Computed values

Ni2Rh2Pt in I4/mmm by r2SCAN => magnetization M 0.00 μ_B/atom
MnCoAl2 in I4/mmm by r2SCAN => magnetization M 0.00 μ_B/atom
SrThTa2O8 in P2 by r2SCAN => magnetization M 0.00 μ_B/atom
Li2CaH4 in Pnma by r2SCAN => magnetization M 0.00 μ_B/atom
B6P in R-3m by r2SCAN => magnetization M 0.00 μ_B/atom
Al4Ti3SnTa2Nb2O24 in Pm by r2SCAN => magnetization M 0.00 μ_B/atom
MoON in P-6m2 by r2SCAN => magnetization M 0.00 μ_B/atom
Pt3Ge2 in C2/m by PBEsol => magnetization M 0.00 μ_B/atom
SnSe2 in Fd-3m by r2SCAN => magnetization M 0.00 μ_B/atom
GdAu3O6 in P6_3mc by r2SCAN (remark: the magnetic order is undecided) => magnetization M 0.00 μ_B/atom
Sc17Ti18N36 in I-4m2 by PBEsol => magnetization M 0.00 μ_B/atom
WMo(BO3)2 in R-3 by r2SCAN+U => magnetization M 0.00 μ_B/atom
LiTlMg4Zn2O8 in I4/mmm by r2SCAN => magnetization M 0.00 μ_B/atom
Ta2AuC in P6_3/mmc by PBEsol => magnetization M 0.00 μ_B/atom
CaOs4B4 in P4_2/n by r2SCAN (remark: the magnetic order is undecided) => magnetization M 0.11 μ_B/atom
Mg6P3N in Ia-3 by r2SCAN => magnetization M 0.00 μ_B/atom